DFT results

compound; space group; case; theory; remark; substitutional energy [eV]
Ba3CaRu2O9; P63/mmc; F substituting for O (next to 1 Ru), 1 in 18; DFT-PBEsol; not the ground state; -1.39
Cu2ZnSnS4 (CZTS); I-4; manganese incorporated on the zinc sublattice, 1 of 4 replaced; PET-OMat-S (machine-learned potential); -; 0.35